Compound & Method & Remark & Result \\
\hline
Si$_{22.7}$Al$_{9.4}$Ti$_{2.8}$O$_{65.1}$ glass & DFT-HSE06 & a learned potential made the glass & calculated gap with tail states 4.615 eV \\
amorphous Ge25Sb17As14Se44 & r2SCAN+rVV10 & a learned potential made the glass; this method failed its lab check; its conductivities tend to be low & Allen–Feldman thermal conductivity κ$_{AF}$ at 300 K 0.170 W/(m K); thermal diffusivity D at T = 300 K 0.122 mm²/s \\